Calculated properties

r²SCAN on an unrelaxed geometry taken from a crystal predicts that gaseous Hf(C9H16NO2)2(NEt2)2 (C9H16NO2 has SMILES COCCCN=C(C)C=C(C)[O-]) (from the crystal with space group C2/c, 2 formula units per primitive cell, hypothetical packing copied from the Zr analogue) has an energy difference E(S = 1) minus E(S = 0) of 254 kJ mol⁻¹.